r²SCAN+rVV10 gives SrHI₂ (C2/m) an electron mass 10° off the c-axis of 0.53 mₑ, an effective mass of electrons along the crystallographic b axis of 0.73 mₑ and an electron eff. mass (10° off the (100) normal) of 1.2 mₑ.
r²SCAN+rVV10 predicts that Ag₂ZnSiTe₄ (I-4) has a m_n* parallel to the (001) plane of 0.15 mₑ and a m_e* along c of 0.14 mₑ.
r²SCAN gives CuInAl₄Se₈ (C2) an electron mass 3° off the c-axis of 0.19 mₑ, an electron eff. mass (3° off the (100) normal) of 0.25 mₑ and an effective mass of electrons along the crystallographic b axis of 0.34 mₑ.
r²SCAN gives AgBiO2 (P63/mmc) a m_n* parallel to the (001) plane of 0.39 mₑ and a m_e* along c of 0.74 mₑ.
r²SCAN+rVV10 gives C8H10Cl2MnN4O2 (C2/c) an effective mass of electrons along the crystallographic b axis of 4.0 mₑ, an effective electron mass at 19° to the ab-plane normal of 7.0 mₑ and an electron mass 19° off the a-axis of 39 mₑ.
r²SCAN gives YbCN₂ (Pnma) a m_e* along c of 0.54 mₑ, an effective mass of electrons along the crystallographic b axis of 0.57 mₑ and an effective electron mass in the a direction of 1.1 mₑ.
r²SCAN+rVV10 predicts that C₈H₈N₂OS (P-1) has a m_e* at 7° from b of 2.0 mₑ, an electron eff. mass (21° off the (100) normal) of 15 mₑ and an effective electron mass at 10° to the ab-plane normal of 24 mₑ.
r²SCAN+rVV10 gives NaLiBa2Br6 (P21/c) an effective electron mass at 5° to the ab-plane normal of 0.36 mₑ and an effective electron mass m*_e (⊥ to that direction) of 0.35 mₑ.
r²SCAN+U gives Ag₂Mn₃V₃O₁₂ (C2/c) an electron mass 2° off the a-axis of 2.9 mₑ, an effective electron mass at 2° to the ab-plane normal of 11 mₑ and an effective mass of electrons along the crystallographic b axis of 43 mₑ.
r²SCAN+rVV10 predicts that Cs₄CdCl₆ (R-3c) has a m_n* parallel to the (001) plane of 0.53 mₑ and a m_e* along c of 0.52 mₑ.
r²SCAN+rVV10 predicts that C₁₂H₁₄CdN₄O₇S (Cc) has an electron mass 4° off the a-axis of 6.0 mₑ and an effective electron mass at 4° to the ab-plane normal of 42 mₑ.
r²SCAN predicts that NaCuCd₂F₈ (Cmmm) has an effective electron mass in the a direction of 5.6 mₑ, an effective mass of electrons along the crystallographic b axis of 6.2 mₑ and a m_e* along c of 41 mₑ.
r²SCAN+U gives MgV2O5 (Cmcm) an effective electron mass in the a direction of 2.9 mₑ, an effective mass of electrons along the crystallographic b axis of 11 mₑ and a m_e* along c of 11 mₑ.
r²SCAN+U predicts that Mn₁₃Al₄Sb₂Si₂O₂₈ (C2/m) has an electron mass 3° off the a-axis of 0.39 mₑ, an effective mass of electrons along the crystallographic b axis of 0.40 mₑ and an effective electron mass at 3° to the ab-plane normal of 0.43 mₑ.
r²SCAN+rVV10 gives C₁₃H₁₀Br₂N₂O (P2₁2₁2) a m_e* along c of 2.1 mₑ, an effective mass of electrons along the crystallographic b axis of 4.4 mₑ and an effective electron mass in the a direction of 30 mₑ.
r²SCAN gives La₇VO₇Se₅ (Cmcm) an effective electron mass in the a direction of 8.2 mₑ and an effective mass of electrons along the crystallographic b axis of 11 mₑ.